Within r2SCAN+rVV10, ScPdGe (space group P6̄2m) is found to have a total magnetic moment per atom of 0.00 μ_B/atom.
Sc2S (space group Pnma) (wavelength: 633, thickness: 10) was studied in DFT-r2SCAN, where its minimum plasma energy over polarizations equals 0.90 eV, its principal plasma energy ratio ħω_p,mid/ħω_p,max equals 0.41, its reflectivity at 633 nm equals 47 %, its −ε′/ε″ (633 nm) equals 0.00, its CIE L* equals 73 and its CIELAB red–green component equals -2.
The (0001) facet of mazorite (Ba₃(PO₄)₂) was studied in r2SCAN+rVV10, where its surface energy per unit area equals 0.60 J/m².
MnAs₂O₆ (space group P3̄1m) (temperature: 300) was studied in Boltzmann equation in PET-OMat, on a structure that the potential relaxed and DFT didn't (remark: without scattering by spins), where its lattice thermal conductivity along the b axis at 300 K from the Boltzmann transport equation with a machine-learning potential equals 13.29 W/m·K and its c-axis lattice thermal conductivity at 300 K from the Boltzmann transport equation with a machine-learned potential equals 5.45 W/m·K.
the langasite-type La₃Zn₃Ge₂SbO₁₄ (123̄1) surface was studied in DFT-r2SCAN (remark: perhaps lowered by a distortion), where its surface energy per unit area equals 1.11 J/m².
KTl(CN)4 (space group I41/a) was studied in r2SCAN+rVV10, where its elastic shear modulus equals 5 GPa and its Young's modulus equals 14 GPa.
Zr₃SiO₈ (space group P4̄3m) was studied in DFT-r2SCAN, where its clamped-ion permittivity ε_∞ computed with the r2SCAN functional equals 4.67.
TaV₂C (space group I4/mmm) (spin-orbit: if heavy) was studied in Eliashberg theory (on r2SCAN's linear response, with PBEsol's spin-orbit correction), where its r2SCAN superconducting coherence length in the clean limit, including any spin-orbit correction equals 2094 nm and its r2SCAN λ⟨ω²⟩ with spin-orbit correction where applied equals 420 meV².